{"compound": "Y2Zn6In", "space_group": "P-3m1", "method": "PBEsol", "mean atomic volume [Å³ per atom]": 18.1}